Calculated properties

At the r²SCAN+rVV10 level, the reaction SbH3(g) → SbH2* + H* (dissociative adsorption) at two top atoms that face each other across a trough (bare Si and bare Si) on H-terminated Si(110) except at the reaction site (surface cell area 1.25 nm²) (remark: this method missed its lab check on barriers; no saddle was found) shows an activation barrier (from the start of the path) of 0.00 eV. According to r²SCAN+rVV10, the reaction O-H* + Ti(NEtMe)4 → O-Ti(NEtMe)3* + HNEtMe (first ligand exchange) on α-cristobalite SiO2(101) with a single-silanol surface concentration of 4.9 × 10¹⁴ cm⁻² (1.63 nm² surface cell) (remark: this method missed its lab check on barriers; a higher saddle may lie on the way; the saddle covers only a later part of the step) has an activation barrier (from the start of the path) of 0.19 eV, a transition-state energy (relative to the separated reactants) of -1.26 eV and an overall barrier (largest rise from any state to a later one, desorption included) of 0.44 eV.